Simulation summary

r2SCAN+rVV10 run on a free-standing (101) film of 4 cation layers cut from rutile (P42/mnm) TiO2, bare (remark: not checked against measurements; these methods wrongly put other TiO2 phases below rutile) finished: energy difference ΔE relative to the bulk tetragonal rutile (P42/mnm) phase = 559.2 meV per cation